Computed values

monoclinic SnSrSe2 (space group Cc)
functional: optB86b-vdW
volume: 29 Å³/atom

rhombohedral Rb2Ge2O5 (space group R32)
functional: DFT (r2SCAN)
volume: 19 Å³/atom